Simulation summary

r2SCAN+D3(BJ) predicts that MoSTe (space group Pnma) has a unit-cell edge length a of 13.91 Å, a cell length b of 3.340 Å and a lattice constant c of 5.727 Å.